Computed values

compound; case; theory; remark; shortest Al–N bond length [Å]; length of the longest aluminum–nitrogen bond [Å]; bond length between surface Al and adsorbate F [Å]
bare AlN(10-10) surface; "surface Al atom (bonded to 3 N, and to F of the adsorbate; 0.2 Å above the adsorbate-free surface's top heavy atom) beside reacted NF3 (split into N (on N) and 3 × F (on Al)), coverage 1.08 × 10¹⁴ cm⁻²"; r2SCAN+rVV10; other products may be lower; 1.80; 1.98; 1.66